{"compound": "orthorhombic V₃MnRu₄ intermetallic", "space_group": "Pmmm", "method": "r²SCAN", "remark": "metallic, and in good metals electrons carry most of the heat", "bulk over shear modulus": 2.37, "longitudinal sound speed [km/s]": 6.39, "transverse sound speed [km/s]": 3.32, "mean sound speed [km/s]": 3.72, "Debye temperature [K]": 465, "minimum lattice thermal conductivity [W/(m K)]": 1.3}
{"compound": "Cu2NiO4", "space_group": "I41/a", "method": "r²SCAN+U", "bulk over shear modulus": 2.39, "longitudinal sound speed [km/s]": 6.12, "transverse sound speed [km/s]": 3.17, "mean sound speed [km/s]": 3.55, "Debye temperature [K]": 497, "minimum lattice thermal conductivity [W/(m K)]": 1.5}
{"compound": "monoclinic C₄H₆S₄", "space_group": "P2₁/c", "method": "r²SCAN+rVV10", "bulk over shear modulus": 2.05, "longitudinal sound speed [km/s]": 3.52, "transverse sound speed [km/s]": 1.91, "mean sound speed [km/s]": 2.14, "Debye temperature [K]": 274, "minimum lattice thermal conductivity [W/(m K)]": 0.76}
{"compound": "hexagonal TiNbInC (titanium niobium indium carbide)", "space_group": "P6̄m2", "method": "r²SCAN", "remark": "metallic, and in good metals electrons carry most of the heat", "bulk over shear modulus": 1.55, "longitudinal sound speed [km/s]": 6.35, "transverse sound speed [km/s]": 3.74, "mean sound speed [km/s]": 4.14, "Debye temperature [K]": 497, "minimum lattice thermal conductivity [W/(m K)]": 1.2}
{"compound": "cubic BaSr₃Zn intermetallic", "space_group": "Pm3̄m", "method": "r²SCAN", "remark": "metallic, and in good metals electrons carry most of the heat", "bulk over shear modulus": 1.48, "longitudinal sound speed [km/s]": 3.06, "transverse sound speed [km/s]": 1.82, "mean sound speed [km/s]": 2.02, "Debye temperature [K]": 161, "minimum lattice thermal conductivity [W/(m K)]": 0.27}
{"compound": "trigonal HfNbSnB (hafnium niobium tin boride)", "space_group": "P3̄m1", "method": "r²SCAN", "remark": "metallic, and in good metals electrons carry most of the heat", "bulk over shear modulus": 1.65, "longitudinal sound speed [km/s]": 4.99, "transverse sound speed [km/s]": 2.89, "mean sound speed [km/s]": 3.21, "Debye temperature [K]": 368, "minimum lattice thermal conductivity [W/(m K)]": 0.89}
{"compound": "cubic GdHg intermetallic", "space_group": "Pm3̄m", "method": "r²SCAN", "remark": "metallic, and in good metals electrons carry most of the heat", "bulk over shear modulus": 2.70, "longitudinal sound speed [km/s]": 2.98, "transverse sound speed [km/s]": 1.48, "mean sound speed [km/s]": 1.67, "Debye temperature [K]": 168, "minimum lattice thermal conductivity [W/(m K)]": 0.38}
{"compound": "rhombohedral CoRh₂TiO₆ (cobalt rhodium titanium oxide)", "space_group": "R3", "method": "r²SCAN+U", "bulk over shear modulus": 2.93, "longitudinal sound speed [km/s]": 7.07, "transverse sound speed [km/s]": 3.42, "mean sound speed [km/s]": 3.85, "Debye temperature [K]": 524, "minimum lattice thermal conductivity [W/(m K)]": 1.6}
{"compound": "monoclinic CrSiF₆·4H₂O", "space_group": "P2₁/c", "method": "r²SCAN+U+rVV10", "bulk over shear modulus": 1.95, "longitudinal sound speed [km/s]": 4.40, "transverse sound speed [km/s]": 2.42, "mean sound speed [km/s]": 2.70, "Debye temperature [K]": 389, "minimum lattice thermal conductivity [W/(m K)]": 1.2}
{"compound": "rhombohedral Ba₂CaGa₂ intermetallic", "space_group": "R3̄m", "method": "r²SCAN", "remark": "metallic, and in good metals electrons carry most of the heat", "bulk over shear modulus": 2.11, "longitudinal sound speed [km/s]": 2.86, "transverse sound speed [km/s]": 1.54, "mean sound speed [km/s]": 1.72, "Debye temperature [K]": 158, "minimum lattice thermal conductivity [W/(m K)]": 0.31}
{"compound": "tetragonal YPt₆Cu intermetallic", "space_group": "P4/mmm", "method": "r²SCAN", "remark": "metallic, and in good metals electrons carry most of the heat", "bulk over shear modulus": 3.07, "longitudinal sound speed [km/s]": 4.16, "transverse sound speed [km/s]": 1.98, "mean sound speed [km/s]": 2.23, "Debye temperature [K]": 264, "minimum lattice thermal conductivity [W/(m K)]": 0.72}
{"compound": "C36H34N2NiO6", "space_group": "P-1", "method": "r²SCAN+rVV10", "bulk over shear modulus": 2.07, "longitudinal sound speed [km/s]": 4.15, "transverse sound speed [km/s]": 2.25, "mean sound speed [km/s]": 2.51, "Debye temperature [K]": 355, "minimum lattice thermal conductivity [W/(m K)]": 1.1}